Q: What does optB88-vdW on rev-vdW-DF2 geometries give for an ordered monolayer of the amine C8H19N (R-NH2 → RNH2*, R = octyl) on pristine (111) facet of Cu (3.64 molecules per nm², 1 per cell) (remark: not checked against measurements)?
A: The reaction energy per molecule (from the uncoated surface and the gas, negative if favourable) is -1.50 eV.

Q: What does r2SCAN give for P42/nmc-phase HfO$_{2}$ whose cation sites are 18.8% Er and whose O sites are 4.69% vacant, the vacancies compensating the dopant (stress-free, one quasi-random Hf26Er6O61 cell) (remark: not checked against measurements; the tetragonal cell is distorted, and is tetragonal only on average; nearer to cubic than to tetragonal)?
A: The shortest edge of the pseudocubic cell is 5.116 Å, the middle edge of the pseudocubic cell is 5.123 Å and the longest edge of the pseudocubic cell is 5.151 Å.

Task: estimate the LAK result for cubic CaAuBi (r2SCAN structure) (remark: without dispersion, so weakly bound layers or chains may lie too far apart).
Answer: mean Fermi velocity 4.86 ×10⁵ m/s

Q: What does transition-state theory on optB88-vdW//r²SCAN+rVV10 give for the reaction O-H* + Hf(NEtMe)4 → O-Hf(NEtMe)3* + HNEtMe (Hf(NEtMe)4 = tetrakis(ethylmethylamido)hafnium) on amorphous MoO$_{3}$ with 4.1 OH/nm² (model of the native oxide on Mo) (1.46 nm² cell, gas at 10 Pa) (remark: not checked against measurements; an upper limit; one patch of a glass that a learned potential made)?
A: The Arrhenius activation energy of desorption of the gaseous product (250 °C) is 0.64 eV and the log10 of the rate constant of desorption of the gaseous product in s⁻¹ (250 °C) is 12.2.

Q: What does LAK give for intermetallic LaAl (space group Cmcm) (r2SCAN structure, axes c < b < a)?
A: The ballistic conductance per area (across the (001) plane) is 0.229 ×10¹⁵ S/m², the ballistic conductance per area (across the (100) plane) is 0.141 ×10¹⁵ S/m², the ballistic conductance per area (across the (010) plane) is 0.195 ×10¹⁵ S/m², the ballistic conductance per area (across the (110) plane) is 0.179 ×10¹⁵ S/m², the ballistic conductance per area (across the (101) plane) is 0.220 ×10¹⁵ S/m² and the ballistic conductance per area (across the (011) plane) is 0.224 ×10¹⁵ S/m².

Q: What does PBEsol give for monoclinic (P21/c) Hf0.5Zr0.5O2 with Ge on 6.25% of the cation sites (clamped to the polar phase's (001) plane at -3% biaxial strain, in its own lowest orientation, one quasi-random Hf15Zr15Ge2O64 cell) (remark: not checked against measurements)?
A: The shortest edge of the pseudocubic cell is 4.864 Å, the middle edge of the pseudocubic cell is 5.109 Å and the longest edge of the pseudocubic cell is 5.399 Å.

Q: What does r²SCAN on r²SCAN+rVV10 geometries give for an O atom (in ClMoO2; bonded to Mo; one of 2 alike) of the adsorbed product of the step Ge-H* + MoO2Cl2 → Ge-MoO2Cl* + HCl on H-terminated Ge(100)-(2×1) (one H per dimer atom) (coverage 0.78 per nm²) (remark: the product may have lower forms; less sure, as electrons probably drifted into a level that the hole pulls down)?
A: The Bader charge of O (with the core hole, counting its charge) is -0.57 e and the adsorbate's gain of Bader electrons with the core hole (which overstates the charge transfer) is 0.61.

Task: estimate the r²SCAN-D4//ωB97X-D3(BJ) result for the gas-phase dissociative electron attachment e⁻ + Mo(CO)4(CNMe) → Mo(CO)4 + CNMe⁻ (as loosely held pieces) (CNMe: methyl isocyanide) (remark: not checked against measurements).
Answer: thermochemical threshold energy at 0 K 1.99 eV

Q: What does transition-state theory on optB88-vdW//r²SCAN+rVV10 give for the reaction [C6H5N]H* + Hf(OiPr)4 → [C6H5N]Hf(OiPr)3* + iPrOH (Hf(OiPr)4 = tetraisopropoxohafnium) at a full inhibitor layer of aniline (bound by aniline → C6H6N* + ½ H2; 2.0 per nm²) on clean (110) surface of tungsten (1.48 nm² cell, gas at 10 Pa) (remark: not checked against measurements; with estimated vibrations)?
A: The log10 of the net rate per site in s⁻¹, ignoring competing reactions (150 °C) is 4.0, the log10 of the net rate per site in s⁻¹, ignoring competing reactions (250 °C) is 4.0 and the log10 of the net rate per site in s⁻¹, ignoring competing reactions (350 °C) is 4.0.

Task: estimate the r²SCAN + Boltzmann transport with a constant mean free path result for Ti$_{5}$Ge$_{3}$ (titanium germanide) (space group P6$_{3}$/mcm) (r2SCAN structure) (remark: not checked against measurements).
Answer: transverse orbital magnetoresistance Δρ/ρ (averaged over three axes, with field times mean free path at 100 T nm) 1.3 %, transverse orbital magnetoresistance Δρ/ρ (averaged over three axes, with field times mean free path at 1000 T nm) 35 %, longitudinal orbital magnetoresistance Δρ/ρ (averaged over three axes, with field times mean free path at 100 T nm) 0.43 % and longitudinal orbital magnetoresistance Δρ/ρ (averaged over three axes, with field times mean free path at 1000 T nm) 10 %

Q: What does rev-vdW-DF2 give for CH2C(C)CO adsorbed on Ru(10-15)?
A: The shortest bond from adsorbate C to surface Ru is 1.98 Å, the shortest bond from adsorbate O to surface Ru is 2.19 Å, the longest C-C bond length within the adsorbate is 1.48 Å, the C-H bond length within the adsorbate is 1.10 Å and the C-O bond length within the adsorbate is 1.35 Å.

Task: estimate the r²SCAN+rVV10 result for a Ta atom (in C10H31N5Ta; bonded to 5 N, and to O of the surface) of reacted Ta(NMe2)5 (turned into C10H31N5Ta (with H from the slab, on Ga and O)) on a-InGaZnO$_{4}$ (6.9 OH/nm²) (coverage 0.86 per nm²) (remark: one small patch, and a learned potential made the glass; the surface is metastable, as it has a lower form; other products may be lower).
Answer: shortest bond length Ta-N 2.00 Å, longest bond length Ta-N 2.42 Å, bond length Ta-O (to the surface) 1.98 Å and height above the adsorbate-free surface's top heavy atom 1.7 Å